DFT results

Crystal	Space group	Theory	Magnetic moment [Bohr magnetons per atom]
GaV2O6	P42nm	r2SCAN+U	0.00
FeGaIrRh	F-43m	r2SCAN meta-GGA	1.15
La2SbZn	Amm2	r2SCAN+rVV10	0.00
AmFeO3	Pnma	r2SCAN+U	1.20
Ce4NbO10	R-3m	r2SCAN+U	0.07
Am2O6RaSr	P2_1/m	r2SCAN meta-GGA	0.00
Ba3Sr2InAl5	P-6m2	r2SCAN meta-GGA	0.00
Li2CoSiO4	Pna21	r2SCAN+U	0.00